DFT results

When MgGe2Sb2 (Cmcm, #63) is calculated with r²SCAN, intrinsic part, bands filled at 300 K, the intrinsic spin Hall conductivity calculated with r²SCAN is 80 ħ/e S/cm. We ran r²SCAN, intrinsic part, bands filled at 300 K on Zr2SiAs3 (P-4m2) and found that its intrinsic spin Hall conductivity calculated with r²SCAN is -162 ħ/e S/cm. When In3Se4 (Fd-3m, #227) is calculated with r²SCAN, intrinsic part, bands filled at 300 K, the intrinsic spin Hall conductivity calculated with r²SCAN is 97 ħ/e S/cm and the r2SCAN spin Hall conductivity with spin polarization parallel to the spin current is 0 ħ/e S/cm. When LuRh (Pm-3m, #221) is calculated with r²SCAN, intrinsic part, bands filled at 300 K, the intrinsic spin Hall conductivity calculated with r²SCAN is 793 ħ/e S/cm and the r2SCAN spin Hall conductivity with spin polarization parallel to the spin current is 0 ħ/e S/cm. When Hf3ON (R3c) is calculated with r²SCAN, intrinsic part, bands filled at 300 K, the intrinsic spin Hall conductivity calculated with r²SCAN is -414 ħ/e S/cm and the r2SCAN spin Hall conductivity with spin polarization parallel to the spin current is 211 ħ/e S/cm. We ran r²SCAN, intrinsic part, bands filled at 300 K on alpha-Ta5Si3 (I4/mcm, #140) and found that its intrinsic spin Hall conductivity calculated with r²SCAN is -848 ħ/e S/cm and its r2SCAN spin Hall conductivity with spin polarization parallel to the spin current is 16 ħ/e S/cm. We ran r²SCAN, intrinsic part, bands filled at 300 K on LaIr2Zn2 (I4/mmm, #139) and found that its intrinsic spin Hall conductivity calculated with r²SCAN is 286 ħ/e S/cm and its r2SCAN spin Hall conductivity with spin polarization parallel to the spin current is 202 ħ/e S/cm. We ran r²SCAN, intrinsic part, bands filled at 300 K on Y2Mo3Ge4 (P21/c) and found that its intrinsic spin Hall conductivity calculated with r²SCAN is -130 ħ/e S/cm and its r2SCAN spin Hall conductivity with spin polarization parallel to the spin current is 229 ħ/e S/cm. We ran r²SCAN, intrinsic part, bands filled at 300 K on BaLa8Ir5 (I4/m, #87) and found that its intrinsic spin Hall conductivity calculated with r²SCAN is 224 ħ/e S/cm and its r2SCAN spin Hall conductivity with spin polarization parallel to the spin current is 94 ħ/e S/cm. We ran r²SCAN, intrinsic part, bands filled at 300 K on ZrTaN (P4/nmm, #129) and found that its intrinsic spin Hall conductivity calculated with r²SCAN is -308 ħ/e S/cm. We ran r²SCAN, intrinsic part, bands filled at 300 K on epsilon-Ti2N (P42/mnm) and found that its intrinsic spin Hall conductivity calculated with r²SCAN is -97 ħ/e S/cm and its r2SCAN spin Hall conductivity with spin polarization parallel to the spin current is 11 ħ/e S/cm. We ran r²SCAN, intrinsic part, bands filled at 300 K on ScHf4TaGe4 (Pm, #6) and found that its intrinsic spin Hall conductivity calculated with r²SCAN is -386 ħ/e S/cm and its r2SCAN spin Hall conductivity with spin polarization parallel to the spin current is 290 ħ/e S/cm. When Ca3Re4Ge4 (I-43m) is calculated with r²SCAN, intrinsic part, bands filled at 300 K, the intrinsic spin Hall conductivity calculated with r²SCAN is -66 ħ/e S/cm and the r2SCAN spin Hall conductivity with spin polarization parallel to the spin current is 0 ħ/e S/cm. When CaPt5Si2 (I4/mmm, #139) is calculated with r²SCAN, intrinsic part, bands filled at 300 K, the intrinsic spin Hall conductivity calculated with r²SCAN is 152 ħ/e S/cm and the r2SCAN spin Hall conductivity with spin polarization parallel to the spin current is 28 ħ/e S/cm. We ran r²SCAN, intrinsic part, bands filled at 300 K on MAX-phase Ti2GeC and found that its intrinsic spin Hall conductivity calculated with r²SCAN is -102 ħ/e S/cm. When TiTa3B4 (Cm, #8) is calculated with r²SCAN, intrinsic part, bands filled at 300 K, the intrinsic spin Hall conductivity calculated with r²SCAN is -648 ħ/e S/cm and the r2SCAN spin Hall conductivity with spin polarization parallel to the spin current is 187 ħ/e S/cm.